First-principles data

| crystal | space group | system | theory | HSE06 conduction band offset relative to GaAs for the most stable surface [eV] | VBO for holes coming from GaAs (HSE06, most stable face) [eV] | HSE06 limiting barrier height for carriers from GaAs [eV] |
|---|---|---|---|---|---|---|
| GeSi2O6 (100) | Pnma | against: GaAs | band alignment (HSE06, as a correction to r²SCAN+rVV10) | 0.25 | 4.33 | 0.25 |